Calculated properties

With DFT (PBEsol), we obtain for FeCoPd6 (P4/mmm) (at 10 GPa) a N(E) within ~0.2 eV of E_F of 1.272 states/eV per atom, a near-E_F spin polarization of -59.91 % and a largest atomic spin magnetic moment of 3.211 μ_B.